First-principles data

With r²SCAN+U, we obtain for monoclinic CuMnO₂ a magnetic moment of 0.00 μB per atom. With r²SCAN+rVV10, we obtain for the (201̄) surface plane of Tl₂Hg₃S₄ in C2/c, no. 15 (top layer Tl, then S, Hg, Tl, HgS₂ and S, from the bulk band edges) an electron affinity of 3.95 eV.